Compound	System	Theory	Remark	Result
pristine TiN(100)	reaction WOCl4 → WOCl3* + Cl*, 1.16 nm² slab cell, gas phase at 10 Pa	transition-state theory on optB88-vdW//r2SCAN+rVV10	r2SCAN+rVV10 missed its lab check on sticking probabilities; the product can fall back, so it assumes a further step that takes 1 s	log10 of the net rate per site in s⁻¹ at 150 °C, ignoring competing reactions 0.7; log10 of the net rate per site in s⁻¹ at 250 °C, ignoring competing reactions 0.6; log10 of the net rate per site in s⁻¹ at 350 °C, ignoring competing reactions 0.6; log10 of the net rate per site in s⁻¹ at 450 °C, ignoring competing reactions 0.5
a-Si$_3$N$_4$ slab terminated by NH$_2$ (4.3 nm⁻²) and NH (4.3 nm⁻²)	reaction N-H* + HfCl4 → N-HfCl3* + HCl at a full inhibitor layer of acetic acid (bound by AcOH + NH2* → C2H3O2* + NH3; 4.3 per nm²), less one molecule per cell,, 1.16 nm² slab cell, gas phase at 10 Pa	transition-state theory on optB88-vdW//r2SCAN+rVV10	not checked against measurements; its edge-sharing tetrahedra may be unusually reactive; one patch of a glass that a learned potential made; the slab has a lower form; with estimated vibrations	log10 of the net rate per site in s⁻¹ at 150 °C, ignoring competing reactions -5.0; log10 of the net rate per site in s⁻¹ at 250 °C, ignoring competing reactions -1.6; log10 of the net rate per site in s⁻¹ at 350 °C, ignoring competing reactions 0.8
amorphous SiO$_2$ surface with an OH density of 4.1 nm⁻²	reaction O-[C3H9Si]* + HfCp2Cl2 → O-Hf(C5H5)2Cl* + [C3H9Si]Cl (HfCp2Cl2 = dichlorobis(cyclopentadienyl)hafnium) at a full inhibitor layer of (dimethylamino)trimethylsilane (bound by SiMe3(NMe2) + H* → SiC3H9* + C2H7N; 2.8 per nm²), less one molecule per cell,, 1.45 nm² slab cell, gas phase at 10 Pa	transition-state theory on r2SCAN+rVV10	not checked against measurements; a higher saddle may lie on the way; one patch of a glass that a learned potential made; the slab has a lower form; with estimated vibrations	log10 of the net rate per site in s⁻¹ at 150 °C, ignoring competing reactions -30.1; log10 of the net rate per site in s⁻¹ at 250 °C, ignoring competing reactions -24.8; log10 of the net rate per site in s⁻¹ at 350 °C, ignoring competing reactions -21.1
OH-terminated wz-CoO(0001), 5.7 bridge-bonded OH per nm², a model for cobalt's native oxide	reaction HfCp(OMe)3 → Hf(C5H5)(OMe)2* + OMe* (HfCp(OMe)3 = (cyclopentadienyl)trimethoxohafnium), 1.40 nm² slab cell, gas phase at 10 Pa	transition-state theory on r2SCAN+rVV10	this method missed its lab check on sticking probabilities; includes a rearrangement of the surface; other bonds change too; the product can fall back, so it assumes a further step that takes 1 s; the saddle may be that of another motion; with estimated vibrations	log10 of the net rate per site in s⁻¹ at 150 °C, ignoring competing reactions 1.1; log10 of the net rate per site in s⁻¹ at 250 °C, ignoring competing reactions 1.0; log10 of the net rate per site in s⁻¹ at 350 °C, ignoring competing reactions -1.2; log10 of the net rate per site in s⁻¹ at 450 °C, ignoring competing reactions -3.7
amorphous HfO$_2$ surface with an OH density of 6.7 nm⁻²	reaction O-H* + Ru(EtCp)(dmpd) → O-Ru(EtCp)* + Hdmpd (Ru(EtCp)(dmpd) = (2,4-dimethylpentadienyl)(ethylcyclopentadienyl)ruthenium), 1.19 nm² slab cell, gas phase at 10 Pa	transition-state theory on r2SCAN+rVV10	this method missed its lab check on sticking probabilities; one patch of a glass that a learned potential made	log10 of the net rate per site in s⁻¹ at 150 °C, ignoring competing reactions -3.8; log10 of the net rate per site in s⁻¹ at 250 °C, ignoring competing reactions -2.1; log10 of the net rate per site in s⁻¹ at 350 °C, ignoring competing reactions -2.1; log10 of the net rate per site in s⁻¹ at 450 °C, ignoring competing reactions -2.1
native oxide of molybdenum, modeled as amorphous MoO$_3$ with 4.1 OH per nm²	reaction O-H* + MoO2Cl2 → O-MoO2Cl* + HCl at a full inhibitor layer of aniline (bound by aniline + OH* → C6H6N* + H2O; 2.7 per nm²), less one molecule per cell,, 1.46 nm² slab cell, gas phase at 10 Pa	transition-state theory on rev-vdW-DF2//r2SCAN+rVV10	not checked against measurements; a structure isn't fully relaxed; from a constrained structure, not a true saddle; one patch of a glass that a learned potential made; with estimated vibrations	log10 of the net rate per site in s⁻¹ at 250 °C, ignoring competing reactions 0.3; log10 of the net rate per site in s⁻¹ at 400 °C, ignoring competing reactions 0.2; log10 of the net rate per site in s⁻¹ at 550 °C, ignoring competing reactions 0.2
amorphous Al$_2$O$_3$ surface with an OH density of 7.2 nm⁻²	reaction O-[C3H9Si]* + MoO2Cl2 → O-MoO2Cl* + [C3H9Si]Cl at a full inhibitor layer of chlorotrimethylsilane (bound by SiMe3Cl + H* → SiC3H9* + HCl; 2.7 per nm²), less one molecule per cell,, 1.11 nm² slab cell, gas phase at 10 Pa	transition-state theory on optB88-vdW//r2SCAN+rVV10	not checked against measurements; one patch of a glass that a learned potential made; the slab has a lower form; with estimated vibrations	log10 of the net rate per site in s⁻¹ at 250 °C, ignoring competing reactions -3.7; log10 of the net rate per site in s⁻¹ at 400 °C, ignoring competing reactions -3.3; log10 of the net rate per site in s⁻¹ at 550 °C, ignoring competing reactions -3.0
bare W(110)	reaction Mo(cht)(CO)3 → C10H7MoO3* + H* (by C-H scission; Mo(cht)(CO)3 = tricarbonyl(cycloheptatriene)molybdenum), 1.13 nm² cell, gas at 10 Pa	transition-state theory on r2SCAN+rVV10	this method missed its lab check on sticking probabilities; the adsorbed molecule has a nearly broken bond	log10 of the net rate per site in s⁻¹ at 150 °C, ignoring competing reactions 4.2; log10 of the net rate per site in s⁻¹ at 250 °C, ignoring competing reactions 4.1; log10 of the net rate per site in s⁻¹ at 350 °C, ignoring competing reactions 4.1; log10 of the net rate per site in s⁻¹ at 450 °C, ignoring competing reactions 4.1